Computed values

At the DFT-PBE level, InGa5Al2N8 in Cm shows an average electron effective mass of 0.18 m0.
At the DFT-PBEsol level, La3YN in Pm-3m shows a mean atomic volume of 27.1 Å³/atom.
According to DFT-PBEsol, GaAlAsSb in Pmm2 has a bulk modulus K of 59 GPa.
At the DFT-PBE level, Hf2TiMoSi4 in Pmmm shows a density of states N(E) averaged over approximately EF ± 0.2 eV of 0.627 states/eV per atom.
According to GFN1-xTB (tight binding), 14H-carborundum (biaxially strained by +0.75% in the (10-10) plane) has a strain-induced change in total energy of 1.762 meV/atom and an average of the two in-plane principal stresses (tension taken as positive) of 3.318 GPa.
According to GFN1-xTB (tight binding), InGaN2 in P3m1 (-3% uniaxial deformation along [11-20], cell otherwise fixed) has a strain-induced change in total energy of 6.028 meV/atom and a stress along the uniaxial loading direction (positive for tension) of -4.399 GPa.
According to DFT-PBEsol, wurtzite-derived Zn3WN4 (biaxially strained by -1.2% in the (100) plane) has a hole effective mass mh* harmonically averaged over directions of 1.346 m0, a strain-induced change in total energy of 2.931 meV/atom and an average of the two in-plane principal stresses (tension taken as positive) of -3.050 GPa.
At the DFT-r2SCAN level, LiFeHf2O6 in Amm2 (remark: not the ground state; doubtful) shows a c lattice constant of 6.112 angstrom.
At the DFT-r2SCAN level, Co4HfAl3 in Im-3m shows a mean atomic volume of 12.5 Å³/atom.
At the r2SCAN+rVV10 level, Ru2CoPtAl4 in P4/mmm shows a density of states N(E) averaged over approximately EF ± 0.2 eV of 0.353 states/eV per atom.
According to DFT-PBEsol, cubic Laves phase ZrV2 (biaxially strained by +1.2% in the (001) plane) has a wavenumber of the lowest-lying optical phonon at the Brillouin zone centre (negative if imaginary) of 106.3 cm⁻¹.
According to DFT-PBE, Ni2CuSn in Pm-3m has a density of states N(E) averaged over approximately EF ± 0.4 eV of 0.609 states/eV per atom and a total-energy difference E − E(ordered Fm-3m) of 106.6 meV/atom.